formula  space group  system  functional  remark  ¹⁷O HFC principal value A_ii (lowest in magnitude) [MHz]  intermediate-magnitude principal value of the ¹⁷O hyperfine tensor [MHz]  largest-magnitude principal value of the ¹⁷O hyperfine tensor [MHz]  core correction A_1c to the ¹⁷O Fermi-contact hyperfine coupling [MHz]
rutile tin dioxide  -  Os on the Sn site (Os_Sn), charge +3, spin 1/2, about D2h symmetry, nucleus: O with 1 Os at 1.85 Å and 2 Sn at 2.26 to 2.27 Å, 1.85 Å from the atom with the most spin, mean of 2 alike  HSE06  -  0.15  -2.22  6.29  -3.45
sapphire (alumina)  -  Pd on the Al site (Pd_Al), charge -1, spin 1, about C3 symmetry, nucleus: O with 3 Al at 1.81 to 1.95 Å and 1 Pd at 2.18 Å, 2.18 Å from the atom with the most spin, mean of 6 alike  HSE06  -  -23.0  -23.0  -50.1  6.68
α-quartz SiO2  P3221  N on O's site next to interstitial Li, charge -1, spin 1/2, about C1 symmetry, nucleus: O with 2 Si at 1.60 to 1.66 Å, 1.66 Å from the atom with the most spin  HSE06  this charge is never the stable one  -71.0  -71.4  -80.9  0.96
ferroelectric orthorhombic hafnium oxide  -  O–O defect pair (O_i–O_i), charge -1, spin 1/2, about C1 symmetry, nucleus: O with 3 Hf at 2.03 to 2.29 Å, 4.03 Å from the atom with the most spin  HSE06  this charge is never the stable one; the electron may be partly the host's own  0.28  0.36  -13.3  3.61
monoclinic zirconia  -  Al–Ta defect pair (Al_Zr–Ta_Zr), charge +1, spin 1/2, about C1 symmetry, nucleus: O with 1 Al at 2.07 Å and 2 Zr at 2.31 to 2.36 Å, with the most spin  HSE06  a lower, rearranged state exists  78.9  79.8  -308  111
bixbyite indium oxide  -  Mo–vacancy defect pair (Mo_In–v_In), charge +1, spin 1/2, on the In site with 6 O at a mean 2.18 Å and the In site with 6 O at a mean 2.19 Å, about C1 symmetry, nucleus: O with 4 In at 2.16 to 2.22 Å, 2.66 Å from the atom with the most spin  HSE06  this charge is never the stable one  3.31  3.65  -27.4  8.52
monoclinic gallium oxide  -  Hg on the Ga site (Hg_Ga), charge 0, spin 1/2, on the Ga site with 6 O at a mean 2.00 Å, about C1 symmetry, nucleus: O with 3 Ga at 1.88 to 2.13 Å and 1 Hg at 2.15 Å, 2.15 Å from the atom with the most spin  HSE06  -  -11.7  -11.8  -118  30.4
hexagonal lanthanum oxide  -  vanadium on the La site, charge +1, spin 1/2, about Cs symmetry, nucleus: O with 1 V at 1.77 Å and 3 La at 2.61 to 2.72 Å, 1.77 Å from the atom with the most spin, mean of 2 alike  HSE06  -  -1.09  6.77  7.62  -3.64
HZO  No. 7  F–N defect pair (F_O–N_O), polar orthorhombic phase, Hf and Zr in alternate (001) planes, charge +1, spin 1/2, on the O site with 1 Hf and 2 Zr at a mean 2.11 Å and the O site with 2 Hf and 1 Zr at a mean 2.11 Å, about C1 symmetry, nucleus: O with 2 Zr at 2.03 to 2.14 Å and 1 Hf at 2.14 Å, 2.82 Å from the atom with the most spin  HSE06  this charge is never the stable one  -5.24  -5.34  -17.4  3.10
cubic Y2O3  Ia-3  Ca on Y's site next to Ca on Y's site, charge -1, spin 1/2, on the Y site with 6 O at a mean 2.28 Å and the Y site with 6 O at a mean 2.28 Å, about C1 symmetry, nucleus: O with 3 Y at 2.24 to 2.27 Å and 1 Ca at 2.38 Å, 2.98 Å from the atom with the most spin  HSE06  this charge is never the stable one  1.33  1.38  -18.0  5.32
hafnon (hafnium silicate)  -  Y–H defect pair (Y_Hf–H_i), charge -1, spin 1/2, about C1 symmetry, nucleus: O with 1 Si at 1.65 Å and 2 Hf at 2.13 to 2.20 Å, 2.11 Å from the atom with the most spin  HSE06  this charge is never the stable one  -23.9  -24.0  -51.1  6.73
periclase (magnesium oxide)  -  B–Ti defect pair (B_Mg–Ti_Mg), charge 0, spin 3/2, about C1 symmetry, nucleus: O with 4 Mg at 1.97 to 2.08 Å and 1 Ti at 2.08 Å, 2.08 Å from the atom with the most spin  HSE06  a state with opposed spins is lower; the ground state is unsure  -9.38  -10.2  -17.9  1.29